HSE06 hybrid DFT gives Nb substituting for U in AlB2-type UB2 (1 in every 12 substituted) a substitution energy of 0.4 eV.